r²SCAN gives Tl dissolved interstitially in a-SiCN:H with 39% H (charge +1, Fermi level at mid-gap, mean over cells' lowest sites) (remark: not checked against measurements; the glass is a bond-switching model; the glass settled further in some cells) a solution energy with bulk thallium as the reference state of 1.13 eV and a solution energy relative to a free Tl atom of -0.95 eV.
r2SCAN-D4//ωB97X-D3(BJ) predicts that the ionizing collision of an electron with a free CF2Br molecule producing CFBr + F⁺ + 2e (remark: not checked against measurements) has a 0 K thermochemical limit for the reaction of 21.79 eV.
rev-vdW-DF2 predicts that the cleavage of one H atom from adsorbed CH3CCH to form CH3CC* and H* on the Sc/Si termination of ScSi(010) (axes chosen so that c < a < b) (remark: this method missed its lab check) has an intrinsic activation energy of the surface step, from the adsorbed reactant of 0.83 eV and an apparent activation energy relative to the gas-phase reactant of -1.00 eV.
HSE gives the boron-nitrogen pair (B_Ga–N_i) in hexagonal GaN (charge 0, spin 1/2, about Cs symmetry, nucleus: Ga with 4 N at 1.92 to 1.94 Å, 2.97 Å from the atom with the most spin) an e²qQ/h for ⁶⁹Ga of 11.9 MHz, a η of 0.11, a spin-up minus spin-down electron count in the atom's Voronoi cell of 0.001 electrons, a s-projected spin magnetization within the atom's PAW sphere of -0.002 electrons, a p-orbital spin population in the atom's PAW sphere of -0.003 electrons and a d-orbital spin population in the atom's PAW sphere of 0.004 electrons.
r2SCAN+rVV10 predicts that C2H2 adsorbed on bare C54-TiSi2(001) (coverage 0.64 per nm², intact) (remark: the thin slab distorts; the surface is metastable, as it has a lower form) has a ΔΦ of -0.01 eV.
ωB97X-D3(BJ) predicts that gaseous W(O)H⁻ (triplet, anion of: hydridooxotungsten) has a zero point energy (ZPE) of 0.193 eV.
ωB97M-V//ωB97X-D3(BJ) predicts that MoOF⁻ formation by electron attachment to gas-phase MoO2F with loss of a neutral oxygen atom (remark: not checked against measurements) has a 0 K thermochemical limit for the reaction of 4.71 eV.
LDA on r2SCAN geometries gives 1/3[-12-10](10-10) slip in hexagonal CdS (space group P63mc) (between atomic planes 2.35 Å apart, under 2% tensile biaxial strain in the plane) (remark: not checked against measurements) an unstable stacking fault energy γ_usf with relaxation only normal to the slip plane of 671 mJ/m².
HSE gives La on Zr's site in HfZrO4 (space group Pc) (polar orthorhombic phase, Hf and Zr in alternate (001) planes, charge +1, spin 1, about C1 symmetry, nucleus: O with 2 Zr at 2.15 to 2.22 Å, 1 Hf at 2.23 Å and 1 O at 2.31 Å, with the most spin) (remark: a lower, rearranged state exists; the defect's images may have set the spin's place) a p-orbital spin population in the atom's PAW sphere of 0.505 electrons.
CCSD(T)//PBE0-D3(BJ) predicts that the gas-phase reaction SrEt2 → SrEt + Et (remark: not checked against measurements) has a BDE at 298 K of 176.5 kJ mol⁻¹.
r2SCAN+rVV10 predicts that the reaction Si-O + NH3 → Si-NH2 + H-O of one molecule with one Si-O bond in phosphosilicate glass with one P to eight Si (modelled as Si32P4O74) (at one 1.62 Å bond picked as typical, with the attacked Si bonded to 4 O, and the leaving O to 2 Si at an angle of 131° to the bond, with the molecule beside it, before it reacts) (remark: the glass is a bond-switching model) has a distance of the departing oxygen atom from the attacked silicon atom of 1.61 Å, a distance between the attacked Si and the N of the molecule of 3.69 Å, a r(N_mol···H_transferred) of 1.02 Å and a distance of the transferred hydrogen atom from the leaving oxygen atom of 2.90 Å.
transition-state theory on r2SCAN+rVV10 predicts that the reaction O-H* + Hf(MeCp)2Me(OMe) → O-Hf(MeCp)2Me* + MeOH (first ligand exchange) on α-cristobalite SiO2(101) with 4.9 single silanols per nm² (1.63 nm² cell) (remark: this method missed its lab check on barriers) has a common logarithm of the rate constant in s⁻¹ for the adsorbed reactant to cross the barrier at 100 °C of 8.1, a common logarithm of the rate constant in s⁻¹ for the adsorbed reactant to cross the barrier at 200 °C of 8.9, a common logarithm of the rate constant in s⁻¹ for the adsorbed reactant to cross the barrier at 300 °C of 9.4 and a common logarithm of the rate constant in s⁻¹ for the adsorbed reactant to cross the barrier at 400 °C of 9.8.